{"formula": "Zr3Pt4Sb4 (zirconium platinum antimonide)", "sg": "I-42m", "case": "temp. 300 K", "xc": "DFT (r2SCAN)", "cubic forces at classical thermal displacements percent of harmonic": 14, "four phonon percent of heat carrying phonons scattering": 3, "tunnelling percent of conductivity": 1}
{"formula": "AgInGa4Te8", "sg": "C2", "case": "at 300 K", "xc": "r2SCAN+rVV10", "cubic forces at classical thermal displacements percent of harmonic": 20, "four phonon percent of heat carrying phonons scattering": 12, "tunnelling percent of conductivity": 3}
{"formula": "Zr2Te (zirconium telluride)", "sg": "Pnma", "case": "temp. 300 K", "xc": "DFT (r2SCAN)", "cubic forces at classical thermal displacements percent of harmonic": 15, "four phonon percent of heat carrying phonons scattering": 3, "tunnelling percent of conductivity": 6}
{"formula": "InSiO3", "sg": "P-31m", "case": "at 300 K", "xc": "DFT (r2SCAN)", "cubic forces at classical thermal displacements percent of harmonic": 11, "four phonon percent of heat carrying phonons scattering": 3, "tunnelling percent of conductivity": 1}
{"formula": "Ti4GeSi3", "sg": "P2_1/m", "case": "temp. 600 K", "xc": "DFT (r2SCAN)", "cubic forces at classical thermal displacements percent of harmonic": 19, "four phonon percent of heat carrying phonons scattering": 4, "tunnelling percent of conductivity": 4}
{"formula": "Ba3Sc2S6 (barium scandium sulfide)", "sg": "I4/mmm", "case": "temp. 300 K", "xc": "r2SCAN+rVV10", "cubic forces at classical thermal displacements percent of harmonic": 18, "four phonon percent of heat carrying phonons scattering": 12, "tunnelling percent of conductivity": 10}
{"formula": "BaPr2ZnO5 (barium praseodymium zinc oxide)", "sg": "I4/mcm", "case": "temp. 300 K", "xc": "DFT (r2SCAN)", "cubic forces at classical thermal displacements percent of harmonic": 16, "four phonon percent of heat carrying phonons scattering": 10, "tunnelling percent of conductivity": 16}
{"formula": "gold(I) fluoride", "sg": "P2_1/m", "case": "temp. 300 K", "xc": "r2SCAN+rVV10", "cubic forces at classical thermal displacements percent of harmonic": 19, "four phonon percent of heat carrying phonons scattering": 17, "tunnelling percent of conductivity": 1}